compound; system; method; remark; dissociation energy at 0 K [eV]
gas-phase dissociation SnMe(NH2)3 → Sn(NH2)3 + CH3; -; CCSD(T)//ωB97X-D3(BJ); not checked against measurements; 2.85
the gas-phase dissociation SbH2I → SbH2 + I; -; r2SCAN-D4//ωB97X-D3(BJ); not checked against measurements; 2.09
gas-phase dissociation Si(O)MeCl → Si(O)Me + Cl; -; B2GP-PLYP-D3(BJ)//ωB97X-D3(BJ); not checked against measurements; 4.50
the gas-phase dissociation EtSH → CH2CH2SH + H; parent molecule: ethanethiol; ωB97M-V//ωB97X-D3(BJ); not checked against measurements; 4.26
cleavage of the GaBr2(C2H4)–Br bond in gas-phase GaBr3(C2H4); -; PBE0-D3(BJ)//ωB97X-D3(BJ); not checked against measurements; 3.39
gas-phase dissociation TiCpH3 → TiH3 + Cp; -; B2GP-PLYP-D3(BJ)//ωB97X-D3(BJ); not checked against measurements; 4.16
gas-phase dissociation Hf(NMe2) → Hf + NMe2; -; ωB97M-V//ωB97X-D3(BJ); "not checked against measurements; an atom's spin-orbit lowering may be too small"; 3.87
gas-phase dissociation SnMe3(NHtBu) → SnMe2(NHtBu) + CH3; -; PBE0-D3(BJ)//ωB97X-D3(BJ); not checked against measurements; 2.74
gas-phase dissociation RhMe(CO) → Rh(CO) + CH3; -; r2SCAN-D4//ωB97X-D3(BJ); not checked against measurements; 2.37
gas-phase dissociation InMe(NEtMe) → In(NEtMe) + CH3; -; PBE0-D3(BJ)//ωB97X-D3(BJ); not checked against measurements; 0.80
the gas-phase dissociation RhCp → Rh + Cp; -; ωB97M-V//ωB97X-D3(BJ); "not checked against measurements; a ground state's spin is unsure; an atom's spin-orbit lowering may be too small"; 3.30
cleavage of the AsHBr–Br bond in gas-phase AsHBr2; -; CCSD(T)//ωB97X-D3(BJ); not checked against measurements; 2.52
cleavage of the MoF2–O bond in gas-phase MoOF2; -; PBE0-D3(BJ)//ωB97X-D3(BJ); not checked against measurements; 6.55
the gas-phase dissociation TeOF3 → TeF3 + O; -; ωB97M-V//ωB97X-D3(BJ); not checked against measurements; 2.92
gas-phase dissociation ZrCp(NH2)3 → Zr(NH2)3 + Cp; -; B2GP-PLYP-D3(BJ)//ωB97X-D3(BJ); not checked against measurements; 4.28
cleavage of the InHF–H bond in gas-phase InH2F; -; CCSD(T)//ωB97X-D3(BJ); not checked against measurements; 2.94
gas-phase dissociation BMe2(SiCl3) → BMe(SiCl3) + CH3; -; r2SCAN-D4//ωB97X-D3(BJ); not checked against measurements; 4.03
the gas-phase dissociation GeMe3(CH2tBu) → GeMe2(CH2tBu) + CH3; -; ωB97M-V//ωB97X-D3(BJ); not checked against measurements; 3.39
the gas-phase dissociation SiMe3(NHtBu) → SiMe2(NHtBu) + CH3; -; PBE0-D3(BJ)//ωB97X-D3(BJ); not checked against measurements; 3.72
bond scission in a free PtBr2(CO) molecule to form PtBr2 and CO; -; PBE0-D3(BJ)//ωB97X-D3(BJ); not checked against measurements; 1.78
cleavage of the TiH2Cl–H bond in gas-phase TiH3Cl; -; PBE0-D3(BJ)//ωB97X-D3(BJ); not checked against measurements; 2.16
bond scission in a free MoCl2(OH) molecule to form MoCl2 and OH; -; B2GP-PLYP-D3(BJ)//ωB97X-D3(BJ); not checked against measurements; 4.32
gas-phase dissociation AlCl(NHMe) → AlCl + NHMe; -; B2GP-PLYP-D3(BJ)//ωB97X-D3(BJ); not checked against measurements; 2.21
reaction CH2=CF(g) → CH2C(g) + F(g); parent molecule: 1-fluorovinyl radical; ωB97M-V//ωB97X-D3(BJ); not checked against measurements; 3.80